DFT results

[r2SCAN] Ba5In2Bi (space group I4/mcm, #140), (112)-oriented surface, terminated by 2 Ba, with Ba beneath: work function = 2.19 eV
[r2SCAN+rVV10] Cs2DyCl5 (space group Pnma, #62), (001)-oriented surface, Cs-terminated, with Cl and 2 Cl beneath: surface energy = 0.17 J/m2